crystal & space group & case & method & D(E) averaged from about 0.4 eV below to about 0.4 eV above E$_{F}$ [states/eV per atom] \\
\hline
Ga$_{3}$In$_{3}$N$_{3}$PAs$_{2}$ & P1, No. 1 & P = 4.5 GPa & PBEsol & 0.185 \\